C7H3N2O6Rb (space group C2/c)
functional: r²SCAN+rVV10 and r²SCAN
strongest infrared line: 1338 cm-1
strongest infrared line's intensity: 1046 km/mol
total infrared intensity: 4558 km/mol
highest polar longitudinal frequency: 3220 cm-1